We ran r²SCAN on Al at a Σ = 19 (116)[1-10] symmetric tilt GB in body-centred cubic Mo (one solute atom per 0.61 nm²) (remark: not checked against measurements) and found that its free-surface segregation energy from a substitutional site in bulk Mo (negative if bound) (solute at its most stable site on either fracture surface) is -1.25 eV.

We ran r²SCAN on Nb-segregated Mo(001)/TiN(001) coincidence interface (one solute atom per 0.79 nm², matched at 8:9 surface cells, rotated by 45°, TiN strained by -0.7% and -0.7%) (remark: not checked against measurements; an idealized interface, with no sites tried inside the TiN; may not be fully relaxed) and found that its free-surface segregation energy from a substitutional site in bulk Mo (negative if bound) (solute on the TiN fracture surface) is 3.98 eV.